Computed values

## Sr2ScNbO6 in Fm-3m, cubic
MACE-MPA-0+D3(BJ) (machine-learned potential) results
bulk modulus: 152 GPa